Calculated properties

AuNi2Ir (Pmmm) by PBEsol -> near-Fermi-level density of states (DOS, window half-width ≈ 0.2 eV) 1.515 states/eV per atom, average Fermi velocity 2.024 10⁵ m/s, spin polarization near the Fermi level -1.82 %, maximum site-projected spin moment 0.305 μB
Zn2MgO3 (P3m1), Cu replacing Zn (site 3 of 4), doped with 25% copper by PBE (remark: doubtful) -> c 15.69 Å
MgCdZn4O6 (P2/m), neutral Cd-on-Zn antisite (site 2 of 2), 24-atom cell, from the pure elements by r2SCAN (remark: doubtful: it includes the strain energy of another functional's geometry) -> energy of formation 1.4 eV
cubic Na2S, (110) surface, d_slab = 13.9 Å by HSE06@PBE -> E_vac − E_CBM 2.2 eV
ordered Al0.25In0.75 (I4/mmm) by PET-OMAD-S (machine-learned potential) (remark: doubtful: it relaxed to a cell whose proportions differ from the given one's by over 8%) -> volume 24 A^3/atom
PtCs2Br6, (110)-cut slab, thickness t ≈ 8 Å (ordered-cell indices), Cl substitution at the outermost Br sites by PBE -> VBM depth below vacuum 6.4 eV
ordered Hf0.5Zr0.5Se2 (P-3m1), neutral Hf antisite on the Zr site, 24 atoms per supercell by PBE+D3(BJ) -> average outward breathing displacement of the defect's nearest neighbours -0.012 Å, maximum host-atom displacement Δr_max 0.013 Å
alpha-FeBiO3, neutral Bi antisite on the Fe site, 30-atom supercell, elemental reference states by PBE -> energy of formation 2.1 eV
WAl4 (P1), neutral W-on-Al antisite (site 6 of 7), 30-atom cell by r2SCAN -> near-Fermi-level density of states (DOS, window half-width ≈ 0.4 eV) 0.286 states/eV per atom
TlYGe (Cmcm), (010) surface, d_slab = 5.2 Å by PET-OMat-S (machine-learned potential) -> surface energy σ 0.9 J m⁻²
BaNCSCl (P21/m), (010) surface, d_slab = 9.1 Å by PBEsol+D3(BJ) (remark: doubtful: it includes the strain energy of another functional's geometry) -> surface energy σ 0.4 J m⁻²
α-quartz GeO2 (P3221) by PBEsol -> cell length a 4.987 Å, c 5.691 Å, ρ 4.251 g/cm^3, average nearest-neighbor distance 1.752 Å, separation of the closest pair of atoms 1.752 Å; vs experiment: a = 4.972, c = 5.648 Å (quartz type), density 4.25 g/cm³ (hexagonal, 298 K)